## (0001)-oriented Al2ScSi2 surface (P-3m1), film 18.5 angstroms in thickness
HSE06 results
calculated energy gap: 0.00 eV

## (110)-oriented NbZr2CN2 surface (I4/mmm), film 9.0 angstroms in thickness
HSE06 results
calculated energy gap: 0.00 eV

## Ti2NiPtAl10 (I4/mmm)
LDA results
calculated energy gap: 0.00 eV

## half-Heusler RhThSb
HSE06 results
calculated energy gap: 1.21 eV

## (100)-oriented ZnCo2Sc2 surface (Immm), film 9.8 angstroms in thickness
HSE06 results
calculated energy gap: 0.00 eV

## AlY2CaO (P4/mmm)
LDA results
calculated energy gap: 0.00 eV

## NiPt4Co3 (I4/mmm)
r2SCAN results
calculated energy gap: 0.00 eV

## CoLaPoO6 (P312)
vdW-DF2 results
calculated energy gap: 0.61 eV

## (110)-oriented Pd7V5 surface (C2/m), film 10.3 angstroms in thickness
optB88-vdW results
calculated energy gap: 0.00 eV

## (11-20)-oriented AlNb4C2P surface (P-6m2), film 4.8 angstroms in thickness
LDA results
calculated energy gap: 0.00 eV

## CaLaNi4Ge2 (P-6m2), (11-20) surface, 6.1 Å film
HSEsol results
calculated energy gap: 0.00 eV

## Zn2AgCu3Si2Te8 (C2)
B3PW91 results
calculated energy gap: 1.34 eV

## (11-20)-oriented SnCuSb surface (P3m1), film 6.1 angstroms in thickness
HSE06 results
calculated energy gap: 0.00 eV

## gallium, (010)-oriented film, thickness of about 12 Å, with substitution of the outermost Ga by In
PBEsol+D4 results
calculated energy gap: 0.00 eV

## (001)-oriented RaPo surface (Fm-3m), film 14.6 angstroms in thickness
HSE06 results
calculated energy gap: 2.26 eV

## (010)-oriented YbH2O2Cl surface (P21/m), film 3.5 angstroms in thickness
HSE06 results
remark: doubtful
calculated energy gap: 0.28 eV

## Al3CuCoRh (Amm2)
HSE06 results
calculated energy gap: 0.00 eV

## OsZrAs (P-62m)
HSE06 results
calculated energy gap: 0.00 eV
measured: band gap = 0 eV (C22 (Fe2P type), a metal, no gap)

## (100)-oriented tetragonal double perovskite AuAgCs2Cl6 surface, film 14.4 angstroms in thickness
HISS+SOC results
calculated energy gap: 2.57 eV

## HfVS2Se2 (Cm), sheet, 2 layers
LDA results
calculated energy gap: 0.00 eV

## TiRb2Br4I2 (C2/m)
MS0 results
calculated energy gap: 1.79 eV

## (10-10)-oriented AlCr2 surface (P-3m1), film 14.1 angstroms in thickness
HISS results
calculated energy gap: 0.00 eV

## (110)-oriented GaRhRuZr surface (F-43m), film 4.4 angstroms in thickness
r2SCAN+SOC results
calculated energy gap: 0.00 eV

## Al5Ag2Ni (R3m)
PBEsol results
calculated energy gap: 0.00 eV

## (001)-oriented Ru4YP2 surface (P42/mnm), film 9.4 angstroms in thickness
LDA results
calculated energy gap: 0.00 eV

## dinickel silicide (P-62m)
HSE06 results
calculated energy gap: 0.00 eV
measured: Ni2Si (Pnma): band gap = 0 eV (metallic, no gap)

## (010)-oriented ScY2LaO6 surface (Cm), film 7.4 angstroms in thickness
HSE06 results
calculated energy gap: 4.12 eV

## (100)-oriented Al5Ag4 surface (P-1), film 8.1 angstroms in thickness
MS-B86bl results
calculated energy gap: 0.00 eV

## RhTi, (001)-oriented film, thickness of about 8 Å, with substitution of the outermost Rh by Ni
PBEsol results
calculated energy gap: 0.00 eV

## SrB2C2 (I4/mcm)
r2SCAN results
calculated energy gap: 0.56 eV

## La3Cu4SbO4S2Se2 (I4mm)
HSE06 results
calculated energy gap: 2.58 eV

## ordered Ga0.5Al0.25In0.25Te0.5S0.5 (Cm)
GW (G₀W₀@PBEsol) results
calculated energy gap: 1.15 eV